r2SCAN gives TaW3 in Immm a formation enthalpy of -0.09 eV/atom. r²SCAN+rVV10 gives TaSb2 in C2/m a formation enthalpy of -0.19 eV/atom. r²SCAN+rVV10 predicts that ErHSe in P-6m2 has a formation enthalpy of -1.70 eV/atom. r²SCAN+rVV10 gives InGaS3 in P61 a formation enthalpy of -0.80 eV/atom. r2SCAN gives Ge2TeS in P21/m a formation enthalpy of -0.07 eV/atom. r²SCAN+rVV10 gives Bi4Sb3Te in Pm a formation enthalpy of -0.01 eV/atom. HSE06 gives CaSn4Te5 in I4/mmm a formation enthalpy of -0.58 eV/atom. r2SCAN predicts that baddeleyite (ZrO2) has a formation enthalpy of -3.74 eV/atom. As measured, ZrO2 (P21/c) has a formation enthalpy of -1101 kJ/mol, or -3.804 eV/atom (monoclinic). r2SCAN gives NbV2C in Cmcm a formation enthalpy of -0.42 eV/atom. r²SCAN+rVV10 predicts that La3SiSb in Cmmm has a formation enthalpy of -0.98 eV/atom. r²SCAN+rVV10 gives PrRu2Ge2 in I4/mmm a formation enthalpy of -0.72 eV/atom. r2SCAN predicts that Hf2FeAl3 in R-3m has a formation enthalpy of -0.46 eV/atom. r2SCAN gives Gd2Co3Ga9 in Cmcm a formation enthalpy of -0.44 eV/atom. r²SCAN+rVV10 gives Hg3In4S in Cmmm a formation enthalpy of -0.17 eV/atom. r2SCAN predicts that HfTi2O6 in P42/mnm has a formation enthalpy of -3.47 eV/atom. r2SCAN predicts that Ti4InAlN2 in P-3m1 has a formation enthalpy of -1.24 eV/atom. HSE06+D3 predicts that HfGeTe4 in Cmc21 has a formation enthalpy of -0.57 eV/atom. r2SCAN gives Bi2Ta3S6 in P63/mcm a formation enthalpy of -1.02 eV/atom. r²SCAN+U predicts that BaMn2Ru4O11 in Cc has a formation enthalpy of -1.55 eV/atom. r2SCAN gives Sr2CuO4 in I4/mmm a formation enthalpy of -2.02 eV/atom. r2SCAN gives CaMg4Ga2 in P42/mnm a formation enthalpy of -0.24 eV/atom. r2SCAN predicts that CaPdP2O7 in Imma has a formation enthalpy of -2.35 eV/atom. r²SCAN+U gives VB2O4 in C2/c a formation enthalpy of -2.55 eV/atom. r2SCAN predicts that Sr3In11 in Immm has a formation enthalpy of -0.42 eV/atom.